Within r²SCAN, titanium nitride (TiN) (space group Fm-3m) (in tension along [110], other stresses relaxed) is found to have a lowest phonon frequency (over a small supercell's wavevectors without the translations, negative if imaginary, at 10% tensile strain) of 1.51 THz and a lowest phonon frequency (over a small supercell's wavevectors without the translations, negative if imaginary, at 12.5% tensile strain) of -0.18 THz.
Within r²SCAN, tungsten disilicide (WSi2) (space group I4/mmm) (C11b structure, in tension along [110], other stresses relaxed) is found to have a lowest phonon frequency (over a small supercell's wavevectors without the translations, negative if imaginary, at 10% tensile strain) of 2.11 THz.
Within r2SCAN+rVV10, carbon (C) (space group P63/mmc) (graphitic structure, in shear on (0001) along [2-1-10], other stresses relaxed) is found to have a lowest phonon frequency (over a small supercell's wavevectors without the translations, negative if imaginary, at 10.1% shear strain) of 0.89 THz.
Within r²SCAN, MoSi2 (space group I4/mmm) (C11b structure, under a constant hydrostatic pressure of 4 GPa, in tension along [100], other stresses relaxed, stress and strain counted from the hydrostatic state) (remark: past the first instability in r2SCAN) is found to have a lowest phonon frequency (over a small supercell's wavevectors without the translations, negative if imaginary, at 15% tensile strain) of -1.00 THz.
Within r²SCAN, rhodium (Rh) (space group Fm-3m) (in shear on (110) along [001], other stresses relaxed) (remark: run without spin, though a magnetic state lies lower at the highest stress) is found to have a lowest phonon frequency (over a small supercell's wavevectors without the translations, negative if imaginary, at 7% shear strain) of 2.85 THz and a lowest phonon frequency (over a small supercell's wavevectors without the translations, negative if imaginary, at 10.5% shear strain) of 1.75 THz.
gallium oxide (Ga2O3) (space group C2/m) (β-gallia-type structure, axes b < c < a, β = 104°, in biaxial tension in (001), equal strains in the plane, free along its normal) was studied in r²SCAN, where its lowest phonon frequency (over a small supercell's wavevectors without the translations, negative if imaginary, at 4% biaxial strain) equals 3.29 THz.
Within r²SCAN, cobalt disilicide (CoSi2) (space group Fm-3m) (fluorite-type structure, in compression along [111], other stresses relaxed) (remark: past the first instability in r2SCAN) is found to have a lowest phonon frequency (over a small supercell's wavevectors without the translations, negative if imaginary, at 8% compressive strain) of -2.31 THz, a lowest phonon frequency (over a small supercell's wavevectors without the translations, negative if imaginary, at 12% compressive strain) of -4.37 THz and a lowest phonon frequency (over a small supercell's wavevectors without the translations, negative if imaginary, at 18% compressive strain) of -6.72 THz.
ruthenium aluminide (RuAl) (space group Pm-3m) (in uniaxial strain normal to (100), lateral lattice held) was studied in r²SCAN (remark: run without spin, though a magnetic state lies lower at the highest stress; past the first instability in r2SCAN), where its lowest phonon frequency (over a small supercell's wavevectors without the translations, negative if imaginary, at 18% tensile strain) equals -1.08 THz and its lowest phonon frequency (over a small supercell's wavevectors without the translations, negative if imaginary, at 21% tensile strain) equals -1.48 THz.